With HSE, we obtain for Ti on Hf's site next to Zr on Hf's site in monoclinic HfO2 (P21/c) (charge -2, spin 1, about C1 symmetry, nucleus: Ti with 7 O at 2.14 to 2.34 Å, part of the defect and with the most spin) (remark: transition-metal guests' couplings missed their lab check; much of the isotropic part may be the PAW potential's error; the orbital term is left out, and may be large) a principal value of A(⁴⁷Ti) with the smallest magnitude of 34.4 MHz, a principal value of A(⁴⁷Ti) with the second-largest magnitude of 41.1 MHz, a ⁴⁷Ti principal hyperfine coupling constant (largest in magnitude) of 45.9 MHz and a core spin-polarisation contribution to the ⁴⁷Ti Fermi contact term of 49.7 MHz. Calculations on Mo_Ti in antiferrodistortive strontium titanium oxide (charge -1, spin 3/2, about C4h symmetry, nucleus: Ti with 6 O at 1.88 to 1.99 Å, 3.9 Å from the atom with the most spin, mean of 6 alike) with HSE (remark: hardly checked against measurements for such a metal; much of the isotropic part may be the PAW potential's error; some of the distortion may be the host's own; the orbital term is left out, and may be large) yield a principal value of A(⁴⁷Ti) with the smallest magnitude of 1.26 MHz, a principal value of A(⁴⁷Ti) with the second-largest magnitude of 1.95 MHz, a ⁴⁷Ti principal hyperfine coupling constant (largest in magnitude) of 1.97 MHz and a core spin-polarisation contribution to the ⁴⁷Ti Fermi contact term of 1.68 MHz.